Compound  Symmetry  Functional  B0 [GPa]
LaAlGe2  P-3m1  r²SCAN  71
InAuZr  F-43m, cubic  r²SCAN  119